| crystal | symmetry | case | functional | remark | result |
|---|---|---|---|---|---|
| polar orthorhombic (Pca21) ZrO2 with Al on 3.12% of the cation sites and H on 1.56% of the anion sites | - | stress-free, one quasi-random Zr31AlO63H cell, lowest unconstrained path found for polarization reversal in 32 formula units | DFT-PBEsol | not checked against measurements | transition-state energy for polarization switching, relative to the initial polar state 33.4 meV per formula unit |
| formation of IrH(CH3)Cl(CO)2 from IrCl(CO)2 and CH4 by gas-phase oxidative addition | - | - | transition-state theory with Eckart tunneling on ωB97M-V//ωB97X-D3(BJ) | this method missed its lab check on rates; may be far slower at low pressure | decadic logarithm of the reaction rate constant in cm³ per molecule per second at 100 °C in the high-pressure limit -17.6; decadic logarithm of the reaction rate constant in cm³ per molecule per second at 200 °C in the high-pressure limit -16.5; decadic logarithm of the reaction rate constant in cm³ per molecule per second at 300 °C in the high-pressure limit -15.8; decadic logarithm of the reaction rate constant in cm³ per molecule per second at 400 °C in the high-pressure limit -15.3 |
| vapor-phase conversion of Ga(CH3)3 and BBr3 into Ga(CH3)2Br and BBr2CH3 by exchange of ligands | - | - | ωB97X-D3(BJ) | - | ΔS_rxn at 298 K and 1 bar 11.7 J/(mol K); reaction zero-point energy change ΔE_ZPE 5.3 kJ/mol |
| Ni2 Si1 | Pnma, No. 62 | vacancy-assisted sodium migration, on Ni's site, paired with a vacancy of Ni, axes b < a < c, rich limits set by the pure elements or spontaneous vacancies, ignoring other compounds | optB86b-vdW on r2SCAN geometries | the same calculation in r2SCAN missed its lab check; diffusion in real samples may be far faster | Q with thermal equilibrium vacancies (Ni-rich limit) 2.31 eV; Q with thermal equilibrium vacancies (Si-rich limit) 1.50 eV |
| Al1 Zr3 | Pm-3m, No. 221 | one excess Zr atom, having taken the site of one Al, which it pushed off | r2SCAN + dilute-defect thermodynamics | not checked against measurements; a host atom left its site as it relaxed | effective defect formation energy in the stoichiometric compound at low temperature 4.30 eV |
| O vacancy with 2 N in place of 2 O beside it near the interface of amorphous HfO2 on amorphous InGa3Zn2O8 | - | 0.2 Å into the amorphous HfO2 from interface 1 | TASK | one site in one model; one charge is only metastable; the glass itself may hold the carrier; a nearby site is lower; a lower state of another sort isn't counted; includes a wider rearrangement of the stack; the same calculation in HSE06 missed its lab check | Et − Ev (+6/+5), a-InGa3Zn2O8 -0.10 eV |
| Al2O3 on Si(001) | - | Si atom (bonded to 1 O at 1.63 Å and 3 Si at 2.35 to 2.43 Å; 3.5 Å from the defect's centre; 0.7 Å into the Si from the interface) at an O vacancy with added 2 H (charge +2; 1.0 Å into the amorphous Al2O3 from the interface) in a stack | HSE06 ΔSCF | atoms' shifts narrowly missed their lab check; one small model of the interface; includes a wider rearrangement of the stack; the passivant doesn't stay bonded at the defect; the frozen core made Si's shifts 12% too large in test molecules | Si 2p CLS vs. the same atom with the defect absent -1.55 eV |
| Ga-doped polar orthorhombic ZrO2 (Pca2₁) with Ga on 6.25% of cation sites and charge-compensating vacancies on 1.56% of O sites | - | clamped to the polar phase's (001) plane at -1% biaxial strain, in its own lowest orientation, one quasi-random Zr30Ga2O63 cell | DFT-PBEsol | not checked against measurements | shortest edge length of the pseudo-cubic unit cell 4.991 Å; middle pseudocubic lattice parameter 5.100 Å; longest edge of the pseudocubic cell 5.195 Å |
| the reaction Co(acac)2(g) + CH3CH2OH(g) → Co(s) + CH3CHO(g) + 4 C2H4(g) + 2 CO2(g) | - | acac: acetylacetonate | ωB97M-V with measured sublimation enthalpies | this method missed its lab check | reaction enthalpy at 298 K 2.71 eV |
| 1st TS of Ge-O scission in GeO2 wet etching (etchant HF, water solvent, cluster model Ge(OH)3-OGe(OH)3) | - | 6 further explicit waters, etchant at 1 mol/L, associative path; at this point: Ge-F forms | ωB97M-V/SMD//B3LYP-D4 | - | Ge-O Wiberg bond order (bond to the leaving group) 0.74; charge of the central Ge in Knizia's intrinsic atomic orbital scheme 1.76 e; q_IAO(leaving O) -0.94 e; Wiberg bond index (WBI) for the incipient Ge–F bond 0.12 |
| CH3NC(CH3)NCH(ads) → CH3NC(CH3)N(ads) + CH(ads) on NiAl(100) with Al termination | - | - | r2SCAN+rVV10//rev-vdW-DF2 | the same calculation in rev-vdW-DF2 missed its lab check | activation energy from the adsorbed reactant 0.61 eV |
| vapor-phase conversion of SiH2I2 and BBr3 into SiHBrI2 and BHBr2 by exchange of ligands | - | - | transition-state theory with Eckart tunneling on PW6B95-D3(BJ)//ωB97X-D3(BJ) | not checked against measurements | decadic logarithm of the reaction rate constant in cm³ per molecule per second at 100 °C in the high-pressure limit -25.1; decadic logarithm of the reaction rate constant in cm³ per molecule per second at 200 °C in the high-pressure limit -23.1; decadic logarithm of the reaction rate constant in cm³ per molecule per second at 300 °C in the high-pressure limit -21.8; decadic logarithm of the reaction rate constant in cm³ per molecule per second at 400 °C in the high-pressure limit -20.9 |